- TaZrMoS6 [P3m1]: r2SCAN+D3(BJ) K0 52 GPa
- AlGeO3 [P-31m]: PET-MAD-S 1.6 (machine-learned potential) K0 134 GPa
- RbCsO [F-43m]: SevenNet-0 (machine-learned potential) volume per atom 30 Å3/atom
- Ag2CdZn3AlGaS8 [P1]: DFT (LDA) hole effective mass (harmonic mean over directions) 0.487 m0
- NaLiAl2Se4 [I-4]: DFT-PBEsol calculated band gap 2.8 eV
- AuMgCuZn [F-43m], on the lattice of AuAgCuZn: HSEsol calculated band gap 0.0 eV
- CaZn5Te6 [P3m1]: MACE-MPA-0 (machine-learned potential) lowest zone-center optical phonon frequency (negative if imaginary) 10.82 cm^-1
- L12 Ni3Ge: PBEsol+DMFT long-time d-shell moment in the paramagnet (maximum over sites) 0.084 μ_B, largest instantaneous d-shell magnetic moment 1.004 μ_B, quasiparticle mass enhancement 1/Z 1.561